DFT results

[rev-vdW-DF2] reaction Ru(C2H5)Cp(CO)2* → RuCp(CO)2* + C2H5* on Ru(10-15) (remark: this method missed its lab check): activation barrier from the adsorbed reactant = 1.07 eV, energy of the transition state relative to the gas-phase reactant = -2.42 eV
[rev-vdW-DF2] Mo(C6H6)(CO)* → Mo(C6H6)* + CO* on Mo(110) (remark: this method missed its lab check; close to its periodic image, so may depend on the cell's size; an earlier saddle may be higher): activation barrier from the adsorbed reactant = 0.67 eV